TaTiHf4Si4 [P4/m] by SCAN+rVV10 => electronic density of states near the Fermi level (within about 0.4 eV) 0.582 states/eV per atom